DFT results

Within optB86b-vdW, Cs2Na2PoTe in Imma (remark: doubtful: it includes the strain energy of another functional's geometry) is found to have a mixing energy relative to CsNaPo and CsNaTe in the P4/nmm structure of 1.518 meV per atom.